Simulation summary

Crystal, Theory, Remark, Activation barrier with respect to the separately adsorbed reactants [eV]
CHCHCHCH + O → CHCHCHC + OH reaction with all species adsorbed on Ru(0001), optB88-vdW//rev-vdW-DF2, the same calculation in rev-vdW-DF2 missed its lab check, 1.51
reaction of adsorbed Al(CH3)3F with adsorbed MoO2F to form adsorbed Al(CH3)2F and MoO2(CH3)F on Mo(110), rev-vdW-DF2, "this method missed its lab check; close to its periodic image, so may depend on the cell's size; only an estimate, as no saddle converged", 0.12